Calculated properties

amorphous-phase Hf₂Si₂O₅N₂, reaction Hf-N + H2 → Hf-H + H-N of one molecule with one Hf-N bond, at one 2.01 Å bond picked for a low transition state, with the attacked Hf bonded to 3 O and 2 N, and the leaving N to 4 Hf at angles of 96°, 103° and 151° to the bond | r2SCAN+rVV10 (remark: a learned potential made the glass) | change in zero-point energy on forming the prereaction complex from the gas-phase molecule and the empty glass 0.14 eV
amorphous SiO₂ (OH/Si = 1/6, modeled as Si₃₆O₇₅H₆), reaction Si-OH + H2S → Si-SH + H2O of one molecule with one Si-OH bond, at one 1.62 Å bond picked as typical, with the attacked Si bonded to 4 O, and the leaving O to 1 H and 1 Si at an angle of 114° to the bond | r2SCAN+rVV10 (remark: the glass is a bond-switching model) | change in zero-point energy on forming the prereaction complex from the gas-phase molecule and the empty glass 0.08 eV | ZPVE correction to the reaction energy (free molecule and guest-free glass as reactants, by-product released to the gas phase) 0.03 eV
amorphous-phase La₂Si₂O₇, reaction Si-O + CH3OH → Si-OCH3 + H-O of one molecule with one Si-O bond, at one 1.63 Å bond picked for a low transition state and for a low product, with the attacked Si bonded to 4 O, and the leaving O to 1 Si and 2 La at angles of 100° and 130° to the bond | r2SCAN+rVV10 (remark: a learned potential made the glass; other bonds change too; includes a lasting rearrangement of the glass) | change in zero-point energy on forming the prereaction complex from the gas-phase molecule and the empty glass 0.10 eV | reaction-energy zero-point correction ΔZPE (free gas and pristine glass as reference) 0.07 eV